Ga3AlN4 (gallium aluminum nitride) (Pm, no. 6) | DFT-PBE | a-axis lattice constant 5.194 Å | cell parameter along the b axis 3.195 Å | lattice parameter c 5.532 Å | angle β between the conventional lattice vectors a and c 90.04 °
Ru4AsP (P4mm), Ge substituting for As, 1 in 4 | DFT-r2SCAN | a-axis lattice constant 3.805 Å | lattice parameter c 5.871 Å | ⟨d⟩ from the doped site to its 9 NNs 2.596 Å | relative variation of the volume per atom -0.109 %
intermetallic Fe2CoPt3Ni2 (R3m, no. 160) | DFT-PBE | total magnetic moment per atom 1.17 μB/atom
In3PAsSb (Imm2) | DFT-PBE | formation enthalpy -0.16 eV per atom